* RuPdPt6 (P4/mmm): DFT-r2SCAN NN Pt–Pt separation 2.75 Å, Ru–Pt nearest-neighbor distance 2.75 Å, Pd–Pt nearest-neighbor distance 2.78 Å
* TlCeS₂ (R3̄m, #166): r²SCAN+rVV10 Ce–S nearest-neighbor distance 2.86 Å, Tl–S nearest-neighbor distance 3.25 Å
* RbCuIrCl₆ (C2, #5): r²SCAN+rVV10 Cu–Cl nearest-neighbor distance 2.33 Å, Ir–Cl nearest-neighbor distance 2.33 Å, Rb–Cl nearest-neighbor distance 3.22 Å
* IrPtZn₄Ge₂ (P6̄m2, #187): DFT-r2SCAN Ir–Ge nearest-neighbor distance 2.43 Å, Pt–Ge nearest-neighbor distance 2.43 Å, Ir–Zn nearest-neighbor distance 2.60 Å, Pt–Zn nearest-neighbor distance 2.66 Å